First-principles data

amorphous In-Zn-O with In:Zn = 1:1, O atom (bonded to 1 In and 3 Zn at 1.91 to 2.32 Å), pristine, quenched model 1 | LAK on r2SCAN geometries (remark: such values missed their lab check; a learned potential made the glass) | ¹⁷O QCC (C_Q): 3.21 MHz
amorphous indium gallium zinc oxide with an atomic ratio of In:Ga:Zn = 2:1:1, O atom (bonded to 4 In; 2.95 Å from the defect) at an O vacancy (charge +2; the missing O was bonded to 3 In and 1 Zn; nearest metals In at 2.2 Å, In at 2.6 Å, Zn at 2.7 Å, In at 2.7 Å and In at 3.3 Å) | r²SCAN (remark: such values missed their lab check; a learned potential made the glass; includes a lasting rearrangement of the glass) | ¹⁷O QCC (C_Q): -2.69 MHz | asymmetry parameter η of the electric field gradient tensor: 0.61
a-InGaZnO4 model prepared by cooling at 3 K/ps, O atom (bonded to 2 In and 2 Zn; 3.70 Å from the defect) at an O vacancy (charge +2; the missing O was bonded to 1 In, 1 Ga and 1 Zn; nearest metals Ga at 2.2 Å, In at 2.3 Å, Zn at 2.3 Å, Zn at 2.7 Å and Zn at 3.2 Å) | r²SCAN (remark: such values missed their lab check; a learned potential made the glass) | ¹⁷O QCC (C_Q): 2.11 MHz | asymmetry parameter η of the electric field gradient tensor: 0.85
amorphous In-Ga-Zn oxide (In:Ga:Zn = 2:2:1), O atom (bonded to 2 In and 1 Ga at 1.86 to 2.20 Å), defect-free, quenched sample 7 | r2SCAN with semicore states (remark: such values missed their lab check; a learned potential made the glass) | ¹⁷O QCC (C_Q): 5.06 MHz
amorphous In-Ga-Zn oxide (In:Ga:Zn = 1:3:2), O atom (bonded to 2 Ga and 1 Zn; 3.17 Å from the defect) at an O vacancy holding one H (charge +1; as H on metal; the missing O was bonded to 1 In, 1 Ga and 1 Zn; nearest metals Zn at 1.7 Å, Ga at 2.0 Å, In at 2.6 Å, Ga at 3.1 Å and Ga at 3.2 Å) | HSE06 on r2SCAN geometries (remark: such values missed their lab check; a learned potential made the glass) | ¹⁷O QCC (C_Q): 4.86 MHz
amorphous indium gallium zinc oxide with an atomic ratio of In:Ga:Zn = 2:3:1, O atom (bonded to 1 In and 2 Ga; 2.67 Å from the defect) at an O vacancy holding one H (charge +1; as H on metal; the missing O was bonded to 1 In and 2 Ga; nearest metals Ga at 1.7 Å, In at 2.0 Å, Ga at 2.8 Å, Ga at 2.9 Å and Ga at 3.3 Å) | LAK on r2SCAN geometries (remark: such values missed their lab check; a learned potential made the glass; the sign means little, as η is near 1) | ¹⁷O QCC (C_Q): 4.22 MHz
amorphous indium gallium zinc oxide with an atomic ratio of In:Ga:Zn = 10:1:1, O atom (bonded to 1 In and 2 Ga at 1.84 to 2.15 Å), pristine, quenched model 4 | LAK on r2SCAN geometries (remark: such values missed their lab check; a learned potential made the glass) | ¹⁷O QCC (C_Q): 4.91 MHz
amorphous indium gallium zinc oxide with an atomic ratio of In:Ga:Zn = 3:1:2, O atom (bonded to 1 In, 1 Ga and 2 Zn; 3.06 Å from the defect) at interstitial H (charge +1; as a hydroxyl; nearest metals Zn at 2.2 Å, Ga at 2.5 Å, Ga at 2.8 Å, Zn at 2.8 Å and In at 3.0 Å) | r²SCAN (remark: such values missed their lab check; a learned potential made the glass) | ¹⁷O QCC (C_Q): 2.52 MHz | asymmetry parameter η of the electric field gradient tensor: 0.57
amorphous In-Zn oxide (In:Zn = 1:3), O atom (bonded to 1 In and 3 Zn; 2.47 Å from the defect) at interstitial H (charge -1; as H on metal; nearest metals Zn at 1.6 Å, Zn at 1.8 Å, Zn at 1.8 Å, Zn at 2.5 Å and Zn at 3.3 Å) | LAK on r2SCAN geometries (remark: such values missed their lab check; a learned potential made the glass; usually not the lowest form at this charge) | ¹⁷O QCC (C_Q): 1.63 MHz
amorphous indium gallium zinc oxide with an atomic ratio of In:Ga:Zn = 5:1:6, O atom (bonded to 3 In and 1 Zn at 1.94 to 2.25 Å), pristine, quenched model 3 | HSE06 on r2SCAN geometries (remark: such values missed their lab check; a learned potential made the glass; the sign means little, as η is near 1) | ¹⁷O QCC (C_Q): -1.97 MHz
amorphous indium gallium zinc oxide with an atomic ratio of In:Ga:Zn = 4:1:1, O atom (bonded to 2 In and 1 Ga at 1.83 to 2.18 Å), pristine, quenched model 3 | r²SCAN (remark: such values missed their lab check; a learned potential made the glass) | ¹⁷O QCC (C_Q): 4.63 MHz | asymmetry parameter η of the electric field gradient tensor: 0.17
amorphous In-Ga-Zn oxide (In:Ga:Zn = 2:1:3), O atom (bonded to 1 In, 1 Ga and 2 Zn at 1.90 to 2.61 Å), defect-free, quenched sample 1 | r2SCAN with semicore states (remark: such values missed their lab check; a learned potential made the glass) | ¹⁷O QCC (C_Q): -1.77 MHz